First-principles data

## Fr2Ag2TiS4 (P42/mcm)
r2SCAN+rVV10 results
electrons per atom (filled shells, Ag 4d): 9.8
band centre from the valence band top (filled shells, Ag 4d): -3.58 eV
electrons per atom (filled shells, Ti 3d): 2.8
band centre from the valence band top (filled shells, Ti 3d): -2.57 eV
electrons per atom (filled shells, S 3p): 4.9
band centre from the valence band top (filled shells, S 3p): -2.54 eV